Simulation summary

compound, space group, system, functional, result
zinc-blende CuCl, -, "+1.5% (110) biaxial strain, out-of-plane dimension fixed", PBE+D3(BJ), total energy per atom referenced to zero strain 2.482 meV/atom; average in-plane stress (tensile positive) 1.691 GPa
ordered W0.25Mo0.75Se2, "P-6m2, no. 187", -1% uniaxial deformation along [1-100], PET-MAD-S 1.6+D3(BJ) (machine-learned potential), total energy per atom referenced to zero strain 1.035 meV/atom; applied uniaxial stress (σ > 0 for tension) -1.628 GPa
H2ZnO2, -, "sheet, +2% biaxial strain in its plane", PBE+D3, total energy per atom referenced to zero strain 3.895 meV/atom; mean in-plane stress (σ_xx + σ_yy)/2 (negative in compression) 1.602 N/m
W6PtAl, Pm-3, "+1.5% biaxial strain in the (001) plane, other dimensions held", EAM (force field), total energy per atom referenced to zero strain 15.97 meV/atom; average in-plane stress (tensile positive) 10.06 GPa
zinc-blende AlP, -, +2.4% equibiaxial strain in (110), rSCAN, total energy per atom referenced to zero strain 13.66 meV/atom; average in-plane stress (tensile positive) 4.383 GPa
Sr2TiRuO6, "I4/m, no. 87", -2% equibiaxial strain in (110), SevenNet-0 (machine-learned potential), total energy per atom referenced to zero strain 9.174 meV/atom; average in-plane stress (tensile positive) -6.123 GPa
ScAlO3, "R3c, no. 161", +3% equibiaxial strain in (0001), DFT-PBEsol, total energy per atom referenced to zero strain 24.55 meV/atom; average in-plane stress (tensile positive) 13.31 GPa
PdPtAsI, -, "ultrathin sheet, biaxial in-plane strain ε = +1%", PET-OMAD-S (machine-learned potential), total energy per atom referenced to zero strain 2.317 meV/atom; mean in-plane stress (σ_xx + σ_yy)/2 (negative in compression) 1.063 N/m
double perovskite Sr2NiMoO6, "I4/m, no. 87", "under uniaxial strain of +3% in the [100] direction, other dimensions fixed", PET-OMat-S (machine-learned potential), total energy per atom referenced to zero strain 7.346 meV/atom; applied uniaxial stress (σ > 0 for tension) 6.047 GPa
SiO2, C2221, +1% uniaxial strain along [001], LAK, total energy per atom referenced to zero strain -0.067 meV/atom; applied uniaxial stress (σ > 0 for tension) 0.516 GPa
ordered Cd0.25Hg0.25Zn0.5S, "P3m1, no. 156", -2% equibiaxial strain in (0001), Stillinger-Weber (force field), total energy per atom referenced to zero strain 7.989 meV/atom; average in-plane stress (tensile positive) -2.824 GPa
Sr4Ti3O10, "I4/mmm, no. 139", "under uniaxial strain of +1.6% in the [100] direction, other dimensions fixed", DFT-PBEsol, total energy per atom referenced to zero strain 2.651 meV/atom; applied uniaxial stress (σ > 0 for tension) 4.497 GPa
LaYAl2O6, "R32, no. 155", +1.2% equibiaxial strain in (0001), DFT-PBEsol, total energy per atom referenced to zero strain 4.035 meV/atom; average in-plane stress (tensile positive) 5.379 GPa
ordered InP0.2As0.8, "R3m, no. 160", under +3.38% shear between [11-20] and [1-100], PBE+D4, total energy per atom referenced to zero strain 2.867 meV/atom; τ 0.986 GPa
CuVSSe, "Pmm2, no. 25", -1% equibiaxial strain in (001), PET-OMat-S (machine-learned potential), total energy per atom referenced to zero strain 0.685 meV/atom; average in-plane stress (tensile positive) -0.527 GPa
cristobalite-type BAsO4, -, +2% equibiaxial strain in (110), DFT-PBEsol, total energy per atom referenced to zero strain 2.963 meV/atom; average in-plane stress (tensile positive) 2.366 GPa